Calculations on MoO2Br2* → MoO2Br* + Br* on Mo(110) precovered with 5.3 Br/nm² (1.12 nm² of surface per periodic cell) with harmonic transition-state theory on optB88-vdW//rev-vdW-DF2 (remark: the same calculation in rev-vdW-DF2 missed its lab check on clean surfaces' barriers; the layer rearranges into a higher form than its reference, and a lower one may exist; the barrier may be too high, as the path starts above the reactants' lowest state; may be too fast, as any rise to the separated fragments isn't counted) yield a log10(kf/s⁻¹) at 200 °C of 7.8, a log10(kf/s⁻¹) at 300 °C of 8.6 and a log10(kf/s⁻¹) at 400 °C of 9.2. Calculations on (benzene)(1,3-cyclohexadiene)ruthenium adsorbed on a full inhibitor layer of acetic acid (bound by AcOH → C2H3O2* + ½ H2; 5.6 per nm²) on clean TiN(100) (A = 1.78 nm², P = 10 Pa) with transition-state theory on rev-vdW-DF2//r²SCAN+rVV10 (remark: not checked against measurements; with estimated vibrations) yield a log10 of the equilibrium site occupancy (fraction of sites) by the intact molecule at 250 °C, neglecting reactions of -10.6. With rev-vdW-DF2, we obtain for an ordered monolayer of the alkene C6H12 (Si-H* + R-CH=CH2 → Si-CH2CH2R*, R = butyl) on H-passivated Si(111) surface with one H per top-layer Si (surface density 5.21 molecules per nm², 2 in each cell) (remark: this kind of calculation missed its lab check; such tilts were far too large) an average chain tilt angle with respect to the surface normal of 11 °. Calculations on an O atom (bonded to 3 In and 1 Zn at 2.01 to 2.33 Å) in amorphous InGaZnO_x (In/Ga/Zn molar ratio 3/1/2) (non-defective cell, melt-quench realization 1) with LAK on r²SCAN geometries (remark: such values missed their lab check; a learned potential made the glass) yield a ¹⁷O quadrupolar coupling constant C_Q of 3.63 MHz. With ωB97X-D3(BJ), we obtain for gaseous ZrF4(NH3) (name: amminetetrafluorozirconium) a center-to-ligand Zr-F separation of 1.923 angstrom, an internuclear separation R(Zr–N) of 2.449 angstrom, a narrowest F–Zr–F angle of 100 °, a widest angle at zirconium between two Zr–F bonds of 117 °, a smallest ∠(F–Zr–N) of 80 ° and a largest ∠F–Zr–N of 180 °. With B2GP-PLYP-D3(BJ)//ωB97X-D3(BJ), we obtain for the gas-phase dissociative ionization e⁻ + OiPr → MeCHO⁺ + CH3 + 2 e⁻ (parent molecule: isopropoxyl radical) (remark: not checked against measurements) an Eth (thermochemical, 0 K) of 10.34 eV. Calculations on an O atom (of a hydroxyl; neighbours Ga at 2.01 Å (which has 4 O), Zn at 2.09 Å (5 O), In at 2.23 Å (5 O); H at 0.975 Å; 0.98 Å from the defect) at an O vacancy holding two H (charge +2; as one H on metal and a hydroxyl; the missing O was bonded to 2 In, 1 Ga and 1 Zn; nearest metals Ga at 1.7 Å, Zn at 2.2 Å, In at 2.3 Å, In at 2.3 Å and In at 3.7 Å) in a-InGaZnO4 obtained at a quenching rate of 270 K ps⁻¹ with LAK on r²SCAN geometries (remark: such values missed their lab check; a learned potential made the glass) yield a ¹⁷O quadrupolar coupling constant C_Q of -6.04 MHz and a quadrupolar asymmetry parameter ηQ of 0.42. Calculations on an isolated Fe⁰–Ba⁰ atom pair (zero of energy at infinitely separated atoms, lowest electronic state obtained) with scalar-relativistic r²SCAN (remark: not checked against measurements) yield a potential energy of interaction with the atoms 1.3 Å apart of 33.30 eV, a potential energy of interaction with the atoms 1.4 Å apart of 20.17 eV, a potential energy of interaction with the atoms 1.5 Å apart of 11.91 eV, a potential energy of interaction with the atoms 1.6 Å apart of 6.804 eV, a potential energy of interaction with the atoms 1.8 Å apart of 1.272 eV and a potential energy of interaction with the atoms 2 Å apart of -0.469 eV. Calculations on C on O's site in monoclinic HfO2 in P21/c (threefold O site, charge -2, no free-carrier scattering, averaged over directions) with HSE06 (partly with r²SCAN force constants) + T-matrix and Boltzmann transport (remark: the same calculation in r2SCAN missed its lab check on dopants that give free carriers; the defect's scattering is probably a little low; the host's anharmonic force constants fit less well than usual) yield a 300 K lattice thermal conductivity at a defect density of 1E17 cm-3 of 13.1 W/(m K), a phononic thermal conductivity at 300 K with 1 × 10¹⁸ defects per cubic centimeter of 13.0 W/(m K), a phononic thermal conductivity at 300 K with 1 × 10¹⁹ defects per cubic centimetre of 12.7 W/(m K), a κL at 300 K with 1 × 10²⁰ defects/cm³ of 10.9 W/(m K) and a κL at 300 K with 1 × 10²¹ defects/cm³ of 6.40 W/(m K). Calculations on the [Ag(S2O3)(H2O)]⁻ anion in water (linear, singlet, ligand bound by 1 S; ligand, in any protonation state: thiosulfate) with ωB97M-V/SMD//B3LYP-D4 with no outer waters yield an E(HOMO) of -8.450 eV, a LUMO energy level (E_LUMO, potentially a diffuse state) of 0.446 eV, a continuum solvation energy of -397.5 kJ mol⁻¹ and a magnitude of the dipole moment with the center of mass as origin of 23.49 D. Calculations on an O atom (bonded to H and O, and to Si of the surface) of intact adsorbed H2O2 on clean (010) face of orthorhombic NiSi (Pnma, shortest axis b) (areal coverage of 0.89 per square nanometer) with r²SCAN ΔSCF on r²SCAN+rVV10 geometries (remark: its lab check passed, but had no case like this; the thin slab distorts; the surface is metastable, as it has a lower form; at best metastable, as a reacted form is lower) yield an O 1s BE (vs. EF, one-point calibration to experiment) of 533.64 eV. Calculations on the reaction Hf(NEtMe)4 → C12H31HfN4* + H* (by C-H scission; Hf(NEtMe)4 = tetrakis(ethylmethylamido)hafnium) at a full inhibitor layer of butanethiol (bound by BuSH → C4H9* + S* + ½ H2; 2.7 per nm²), less one molecule per cell, on clean W(110) (cell footprint 1.48 nm²) with r²SCAN+rVV10 yield a length of the reacting C–H bond in the transition-state structure of 1.78 angstrom, a length of the reacting H–W bond in the transition-state structure of 1.89 angstrom and a length of the reacting C–W bond in the transition-state structure of 3.00 angstrom. Calculations on a C atom (bonded to O and Co, and to Co of the surface) of intact adsorbed CoCp(CO)2 on bare CoSi2(111), ending in a Si-Co-Si trilayer (coverage 0.91 per nm²) with RPBE ΔSCF on r²SCAN+rVV10 geometries (remark: not checked against measurements; partly dissociated, with a bond stretched by over 18%) yield a C 1s binding energy plus the adsorbate-free surface's work function, minus the 1s binding energy of C bonded to O and Co in gas-phase CoCp(CO)2 of -1.82 eV. Calculations on a gain peak (mostly the O-H stretch of hydrogen-bonded OH bonded to Si; the lower in wavenumber of 2 such) in the infrared difference spectrum (after less before, reacting groups only, field normal to the surface, 20 cm-1 line width) of the step O-H* + Si(nPr)(OMe)3 → O-Si(nPr)(OMe)2* + MeOH on amorphous SiO2 with 4.1 OH/nm² (cell covering 1.5 square nanometres) with r²SCAN+rVV10 (remark: such values missed their lab check in r2SCAN+rVV10; one small patch, and a learned potential made the glass; the product may have lower forms) yield a harmonic normal-mode frequency of 3410 cm⁻¹. With r²SCAN+rVV10//rev-vdW-DF2, we obtain for solid Rh(C8H12)(C9H7) (C8H12 has SMILES CC1=C(C)C(C)=C1C, C9H7 has SMILES c1cc[c-]2cccc2c1) (molecular crystal, space group P21, 2 formula units per primitive cell, hypothetical packing copied from the Co analogue) (remark: the same calculation in rev-vdW-DF2 missed its lab check on differences between like compounds; melting and decomposition are ignored) a log10(p_vap/Pa) at 25 °C of -1.3, a log10(p_vap/Pa) at 75 °C of 1.3, a log10(p_vap/Pa) at 125 °C of 3.2 and a temperature at which the vapour pressure of the solid reaches 1 Torr of 369 K. Calculations on the fcc Cu(111) / D513 Ni2Al3(11-20) junction (bottom → top, 12:2 surface cells, ε_max = 2.8%, close-packed rows ∥) with DFT-PBEsol (remark: the same calculation in r2SCAN missed its lab check; an idealized interface) yield a Cu/Ni2Al3 work of adhesion, Cu lower and Ni2Al3 upper of 3.12 J/m².